formula, space group, system, functional, remark, result
BaO, P63/mmc, -, PBEsol, -, volume 24.1 Å³/atom
MnAl3, Pm-3m, at 12 GPa, r²SCAN, -, magnetic moment 0.54 μB/atom
ZnMg5S2Se2Te2, "P1, triclinic", -, AM05, doubtful: it includes the strain energy of another functional's geometry, formation energy -0.99 eV/atom
ZrHfS3Se, "Pm, monoclinic", uniaxial strain ε = +2% along [001], DSH, -, calculated smallest direct gap 1.901 eV